Q: What does GGA-PBEsol give for the Au2Al(1 1 0) surface in Fm-3m, No. 225 (8.5 Å film)?
A: The specific surface energy is 1.01 J/m².

Q: What does HSEsol+SOC give for the (10-10) surface of LaAg2Zn in R-3m (7.9 Å film) (remark: doubtful: it includes the strain energy of another functional's geometry)?
A: The specific surface energy is 0.94 J/m².

Task: estimate the EAM (force field) result for the (11-20) surface of Au3Ag in P-6m2 (7.1 Å film).
Answer: specific surface energy 1.11 J/m²

Q: What does GGA-PBEsol give for the Co2NiAgAl4(1 0 0) surface in Cmmm, No. 65 (6.0 Å film)?
A: The specific surface energy is 1.95 J/m².

Task: estimate the r2SCAN meta-GGA result for the (1 1 0) facet of ZnO2 (zinc peroxide) in Pa-3, No. 205 (3.4 Å film).
Answer: specific surface energy 1.30 J/m²

Q: What does GGA-PBEsol give for the Ta2Ir2AlSb(1 1 0) surface in I-42d, No. 122 (8.6 Å film)?
A: The specific surface energy is 2.36 J/m².

Q: What does r²SCAN+SOC give for the Zr2TiIr2In3(0 1 0) surface in Amm2, No. 38 (19.3 Å film) (remark: doubtful: it includes the strain energy of another functional's geometry)?
A: The specific surface energy is 1.83 J/m².

Q: What does EAM (force field) give for the AgCu(11-20) surface in R-3m, No. 166 (8.3 Å film)?
A: The specific surface energy is 1.11 J/m².

Q: What does HSEsol+SOC give for the BaRuP(1 0 0) surface in P4/nmm, No. 129 (4.0 Å film) (remark: doubtful: it includes the strain energy of another functional's geometry)?
A: The specific surface energy is 1.14 J/m².

Task: estimate the PET-OMat-S+D3(BJ) (machine-learned potential) result for the zircon dysprosium vanadate(1 1 0) surface (7.6 Å film).
Answer: specific surface energy 1.02 J/m²

Task: estimate the TPSS result for the (0 0 1) facet of SrTeO4 (strontium tellurate) in P2/c, No. 13 (10.6 Å film) (remark: doubtful: it includes the strain energy of another functional's geometry).
Answer: specific surface energy 0.58 J/m²

Task: estimate the OFR2 result for the Ga2Al2BAs5(11-20) surface in R3m, No. 160 (7.8 Å film) (remark: doubtful: it includes the strain energy of another functional's geometry).
Answer: specific surface energy 0.67 J/m²

Q: What does GGA-PBEsol give for the Fe3Ir(0001) surface in R-3m, No. 166 (5.1 Å film)?
A: The specific surface energy is 2.85 J/m².

Q: What does SevenNet-0 (machine-learned potential) give for the (0 1 0) facet of PbTiO3 (lead titanate) in C2/m, No. 12 (3.8 Å film)?
A: The specific surface energy is 0.23 J/m².

Q: What does GGA-PBEsol give for the NbNi(1 0 1) surface in P4/mmm, No. 123 (13.2 Å film)?
A: The specific surface energy is 2.45 J/m².

Q: What does GGA-PBEsol give for the Sc3RhCu2(10-10) surface in P-3m1, No. 164 (7.8 Å film)?
A: The specific surface energy is 1.71 J/m².

Task: estimate the GGA-PBEsol result for the eta-uranium trioxide(1 0 0) surface (13.0 Å film).
Answer: specific surface energy 0.71 J/m²

Task: estimate the GGA-PBEsol result for the CoCu4Al5(0 1 0) surface in C2/m, No. 12 (6.0 Å film).
Answer: specific surface energy 1.67 J/m²

Task: estimate the HISS result for the Au8Al(1 0 0) surface in C2/m, No. 12 (17.6 Å film) (remark: doubtful: it includes the strain energy of another functional's geometry).
Answer: specific surface energy 1.07 J/m²

Q: What does r2SCAN meta-GGA give for the (010) surface of ZrNi5B2 in Immm (15.2 Å film)?
A: The specific surface energy is 2.61 J/m².

Q: What does HSE06 hybrid DFT give for the MnFe7(1 0 0) surface in I4/mmm, No. 139 (9.9 Å film) (remark: doubtful: it includes the strain energy of another functional's geometry)?
A: The specific surface energy is 1.99 J/m².

Q: What does MACE-MPA-0 (machine-learned potential) give for the (10-10) surface of LiTiTe2 in P-3m1 (10.1 Å film)?
A: The specific surface energy is 0.31 J/m².

Q: What does r2SCAN meta-GGA give for the LaNiO6I(11-20) surface in P312, No. 149 (5.2 Å film)?
A: The specific surface energy is 1.07 J/m².

Task: estimate the r2SCAN meta-GGA result for the ordered Cd0.4Hg0.4Zn0.2Se(1 0 0) surface in I-4m2, No. 119 (6.4 Å film).
Answer: specific surface energy 0.33 J/m²